Computed values

SnBr2 in C2/m, -0.75% uniaxial strain along [100] by LDA => average volume per atom 29 Å³/atom
RbCl2F in P4/mmm, +1% uniaxial strain along [100] by BEEF-vdW => average volume per atom 29 Å³/atom
scandium silicide (Sc2Si3) in Imm2, on the lattice of Y2Si3 by LDA => density of states N(E) averaged over approximately EF ± 0.2 eV 0.430 states/eV per atom
CaGeTe2 in R-3m, at 2 GPa by r2SCAN (remark: without LO-TO splitting) => top zone-centre optical mode 206 1/cm
C16 CuAl2 by PBEsol => enthalpy of formation -0.2 eV atom⁻¹; vs experimental value: formation enthalpy = -9.75 kcal/mol (298 K)
SiGeSb in P-3m1 by optPBE-vdW => average volume per atom 31 Å³/atom
barium cerium selenide (BaCe2Se3) in P-3m1 by PBEsol => D_calc 6.497 g/cm3, average nearest-neighbor distance ⟨dNN⟩ 2.993 Å, unit cell dimension a 4.243 Å, c lattice constant 10.73 Å, mean bond length between the Ce site and its 6 nearest neighbours 2.956 Å
ordered In0.5Ga0.5S0.5Se0.5 in P3m1, -1.5% biaxial strain in the (0001) plane by HSE06+D3(BJ) => calculated Eg (direct) 1.766 eV
Nb4AlSiN2 in P-6m2 by PET-MAD-S 1.6 (machine-learned potential) => bulk modulus B0 198 GPa
BSF in R3m by r2SCAN+D3(BJ) => calculated Eg (direct) 4.966 eV
Ta2CrMn3 intermetallic in R-3m by r2SCAN (remark: doubtful) => magnetic moment 0.8 μ_B/atom
ordered Al1.5Ga0.5STe2 in P1 by optB88-vdW (remark: doubtful: it includes the strain energy of another functional's geometry) => enthalpy of formation -0.7 eV atom⁻¹